{"formula": "WZn₃N₄", "sg": "I4̄2m", "xc": "GGA-PBEsol", "mean atomic volume [A^3/atom]": 12.1}
{"formula": "Fe₅Mn₂Ti", "sg": "I4/mmm", "case": "(001) biaxial strain, ε = +3%", "xc": "SevenNet-l3i5 (machine-learned potential)", "E_strained − E_unstrained [meV/atom]": 8.277, "avg. in-plane stress (+ = tension) [GPa]": 2.897}